At the rev-vdW-DF2 level, an ordered monolayer of the carboxylic acid C9H18O2 (R-COOH → RCOO* + ½ H2, R = octyl) on unmodified copper (111) (molecular coverage 5.21 nm⁻², 2 per periodic cell) (remark: not checked against measurements) shows an average reaction energy per adsorbate (uncoated surface and gas as reference, negative = favourable) of -1.19 eV, an area-normalised energy of reaction between the uncoated substrate and the vapour (negative when exothermic) of -6.2 eV/nm² and a Φ_bare of 5.07 eV.